Computed values

LDA predicts that Pca2₁ HfO2 with Y on 6.25% and Nb on 6.25% of the cation sites (single-domain (001) epitaxial film at -2% in-plane biaxial strain, single Hf28Y2Nb2O64 SQS, 1 ∥ long axis, 3 ∥ polarization defined relative to the fluorite phase) (remark: not checked against measurements) has a piezoelectric coefficient e33 of -0.95 C/m2, a piezoelectric coefficient e31 of -0.77 C/m2, a piezoelectric coefficient e32 of -1.44 C/m2, a piezoelectric coefficient e15 of 0.02 C/m2 and a piezoelectric coefficient e24 of 0.91 C/m2.

HSE06 gives Cr-doped polar orthorhombic HfO2 (Pca2₁) with Cr on 12.5% of cation sites and charge-compensating vacancies on 3.12% of O sites (0 GPa, Hf28Cr4O62 quasirandom supercell, single configuration, single domain, 1-axis on the long axis, 3-axis on the polarization vector as defined from cubic fluorite) (remark: not checked against measurements) a piezoelectric coefficient e33 of -1.10 C/m2, a piezoelectric coefficient e31 of -1.36 C/m2, a piezoelectric coefficient e32 of -1.12 C/m2, a piezoelectric coefficient e15 of -0.23 C/m2 and a piezoelectric coefficient e24 of 0.44 C/m2.

PBEsol predicts that wurtzite GaN alloyed with Ca and Ti at 16.7% and 16.7% of the cation sites, respectively (cell and ions relaxed to zero stress, one Ga32Ca8Ti8N48 SQS cell, single ferroelectric domain) (remark: not checked against measurements) has a piezoelectric coefficient e33 of 1.15 C/m2, a piezoelectric coefficient e31 of -0.47 C/m2, a piezoelectric coefficient e15 of -0.27 C/m2 and an e31,eff of a substrate-clamped thin film of -1.00 C/m2.

r2SCAN+rVV10 predicts that Sr-doped polar orthorhombic Hf0.5Zr0.5O2 (Pca2₁) with Sr on 3.12% of cation sites and charge-compensating vacancies on 1.56% of O sites (single-domain (111) epitaxial film at 0% in-plane biaxial strain, single Zr16Hf15SrO63 SQS, 1 ∥ long axis, 3 ∥ polarization defined relative to the fluorite phase) (remark: not checked against measurements) has a piezoelectric coefficient e33 of -1.49 C/m2, a piezoelectric coefficient e31 of -1.44 C/m2, a piezoelectric coefficient e32 of -1.72 C/m2, a piezoelectric coefficient e15 of -0.23 C/m2 and a piezoelectric coefficient e24 of 0.61 C/m2.

r2SCAN gives wurtzite AlN alloyed with Mg and Ti at 16.7% and 16.7% of the cation sites, respectively ((0001) film, equibiaxial strain +2%, one SQS realization (Al32Mg8Ti8N48), single polarization domain) (remark: not checked against measurements) a piezoelectric coefficient e33 of 2.51 C/m2, a piezoelectric coefficient e31 of -0.47 C/m2, a piezoelectric coefficient e15 of -0.09 C/m2 and an e31,eff of a substrate-clamped thin film of -1.94 C/m2.

r2SCAN+rVV10 gives Sr-doped polar orthorhombic ZrO2 (Pca2₁) with Sr on 3.12% of cation sites and charge-compensating vacancies on 1.56% of O sites (single-domain (001) epitaxial film at -2% in-plane biaxial strain, single Zr31SrO63 SQS, 1 ∥ long axis, 3 ∥ polarization defined relative to the fluorite phase) (remark: not checked against measurements; functionals disagree widely) a piezoelectric coefficient e33 of -1.05 C/m2.

r2SCAN gives Sc-doped polar orthorhombic HfO2 (Pca2₁) with Sc on 6.25% of cation sites and charge-compensating vacancies on 1.56% of O sites (single-domain (001) epitaxial film at +3% in-plane biaxial strain, single Hf30Sc2O63 SQS, 1 ∥ long axis, 3 ∥ polarization defined relative to the fluorite phase) (remark: not checked against measurements) a piezoelectric coefficient e33 of -2.71 C/m2, a piezoelectric coefficient e31 of -5.08 C/m2, a piezoelectric coefficient e32 of -2.51 C/m2, a piezoelectric coefficient e15 of -0.94 C/m2 and a piezoelectric coefficient e24 of 0.09 C/m2.

LDA gives Sr-doped polar orthorhombic Hf0.5Zr0.5O2 (Pca2₁) with Sr on 3.12% of cation sites and charge-compensating vacancies on 1.56% of O sites (0 GPa, Zr16Hf15SrO63 quasirandom supercell, single configuration, single domain, 1-axis on the long axis, 3-axis on the polarization vector as defined from cubic fluorite) (remark: not checked against measurements) a piezoelectric coefficient e33 of -1.60 C/m2, a piezoelectric coefficient e31 of -1.05 C/m2, a piezoelectric coefficient e32 of -1.61 C/m2, a piezoelectric coefficient e15 of -0.15 C/m2 and a piezoelectric coefficient e24 of 0.67 C/m2.

PBEsol predicts that wurtzite AlN with Lu on 4.17% of the cation sites (stress-free, one quasi-random Al46Lu2N48 cell, single domain) (remark: not checked against measurements) has a piezoelectric coefficient e33 of 1.65 C/m2, a piezoelectric coefficient e31 of -0.65 C/m2, a piezoelectric coefficient e15 of -0.35 C/m2 and an e31,eff of a substrate-clamped thin film of -1.21 C/m2.

r2SCAN+rVV10 gives wurtzite AlN alloyed with Zn and Ti at 16.7% and 16.7% of the cation sites, respectively ((0001) film, equibiaxial strain 0%, one SQS realization (Al32Zn8Ti8N48), single polarization domain) (remark: not checked against measurements) a piezoelectric coefficient e33 of 1.61 C/m2, a piezoelectric coefficient e31 of -0.54 C/m2, a piezoelectric coefficient e15 of -0.24 C/m2 and an e31,eff of a substrate-clamped thin film of -1.21 C/m2.

r2SCAN+rVV10 gives wurtzite Al0.67Sc0.33N with B on 8.33% of the cation sites ((0001) film at +2% biaxial strain, one quasi-random Al28Sc16B4N48 cell, single domain) (remark: not checked against measurements) a piezoelectric coefficient e33 of 2.99 C/m2, a piezoelectric coefficient e31 of -0.70 C/m2, a piezoelectric coefficient e15 of -0.13 C/m2 and an e31,eff of a substrate-clamped thin film of -2.94 C/m2.

r2SCAN predicts that HfO2 in the polar orthorhombic Pca2_1 structure with La replacing 6.25% of the cations and O vacancies on 1.56% (compensating) and 1.56% (uncompensated) of the O sites (0 GPa, Hf30La2O62 quasirandom supercell, single configuration, single domain, 1-axis on the long axis, 3-axis on the polarization vector as defined from cubic fluorite) (remark: not checked against measurements) has a piezoelectric coefficient e33 of -1.43 C/m2, a piezoelectric coefficient e31 of -1.89 C/m2, a piezoelectric coefficient e32 of -1.58 C/m2, a piezoelectric coefficient e15 of -0.35 C/m2 and a piezoelectric coefficient e24 of 0.54 C/m2.

PBEsol predicts that wurtzite-type Al0.67Sc0.33N with boron substituted on 16.7% of the cation sites ((0001) film, equibiaxial strain 0%, one SQS realization (Al24Sc16B8N48), single polarization domain) (remark: not checked against measurements) has a piezoelectric coefficient e33 of 2.71 C/m2, a piezoelectric coefficient e31 of -0.70 C/m2, a piezoelectric coefficient e15 of -0.20 C/m2 and an e31,eff of a substrate-clamped thin film of -2.55 C/m2.

r2SCAN gives wurtzite AlN with Sc on 29.2% of the cation sites (stress-free, one quasi-random Al34Sc14N48 cell, single domain) a piezoelectric coefficient e33 of 2.23 C/m2, a piezoelectric coefficient e31 of -0.70 C/m2, a piezoelectric coefficient e15 of -0.25 C/m2 and an e31,eff of a substrate-clamped thin film of -1.92 C/m2.

r2SCAN gives polar orthorhombic (Pca21) Hf0.5Zr0.5O2 with Ge on 6.25% of the cation sites ((111) film at +1% biaxial strain, one quasi-random Hf15Zr15Ge2O64 cell, single domain, axis 1 the long one and 3 along the polarization as counted from fluorite) (remark: not checked against measurements) a piezoelectric coefficient e33 of -2.02 C/m2, a piezoelectric coefficient e31 of -3.43 C/m2, a piezoelectric coefficient e32 of -1.97 C/m2, a piezoelectric coefficient e15 of -0.69 C/m2 and a piezoelectric coefficient e24 of 0.69 C/m2.

r2SCAN gives wurtzite GaN alloyed with Ca and Ta at 4.17% and 2.08% of the cation sites, respectively (cell and ions relaxed to zero stress, one Ga45Ca2TaN48 SQS cell, single ferroelectric domain) (remark: not checked against measurements) a piezoelectric coefficient e33 of 0.80 C/m2, a piezoelectric coefficient e31 of -0.40 C/m2, a piezoelectric coefficient e15 of -0.28 C/m2 and an e31,eff of a substrate-clamped thin film of -0.63 C/m2.